First-principles data

rhombohedral Fe5Nb(PO4)6 (R3, #146) was studied in PBEsol+DMFT at 600 K with no U on the anions (remark: with a gap that is probably too wide), where its photon energy at which an insulator's DMFT absorption coefficient reaches 5 μm⁻¹ equals 3.3 eV, its DMFT absorption coefficient at 633 nm equals 0.6 per μm, its reflectance at a wavelength of 633 nm from dynamical mean-field theory equals 10 % and its solar absorptance αs of the 200 nm insulating film (DMFT) equals 14 %.